Simulation summary

When intermetallic Mg2NiAl3 (#194) is calculated with r2SCAN, the D(E) averaged from about 0.4 eV below to about 0.4 eV above EF is 0.299 states/eV per atom.
We ran LDA on intermetallic Mg3CdZr4Zn4 (#107) and found that its D(E) averaged from about 0.4 eV below to about 0.4 eV above EF is 0.573 states/eV per atom.
We ran HSEsol on Pt5Se6Te4 (P3m1) (+1.5% uniaxial strain along [11-20]) and found that its D(E) averaged from about 0.4 eV below to about 0.4 eV above EF is 0.256 states/eV per atom.
We ran PBEsol+D3(BJ) on aluminum indium phosphide (Al2InP3) (#182) and found that its D(E) averaged from about 0.4 eV below to about 0.4 eV above EF is 0.297 states/eV per atom.
When tin germanide (SnGe5) (#115) is calculated with SOGGA, the D(E) averaged from about 0.4 eV below to about 0.4 eV above EF is 0.078 states/eV per atom.
When Al2NP (#25) is calculated with HSE06, the D(E) averaged from about 0.4 eV below to about 0.4 eV above EF is 0.021 states/eV per atom.
We ran r2SCAN on intermetallic Ag10PtAu (#69) (biaxially strained by +3% in the (100) plane) and found that its D(E) averaged from about 0.4 eV below to about 0.4 eV above EF is 0.270 states/eV per atom and its mean biaxial stress (tension positive) is 4.810 GPa.
We ran PBEsol on barium hafnium phosphide (BaHfP2) (#12) and found that its D(E) averaged from about 0.4 eV below to about 0.4 eV above EF is 0.224 states/eV per atom and its maximum zone-centre vibrational frequency of the computational cell is 317.0 1/cm.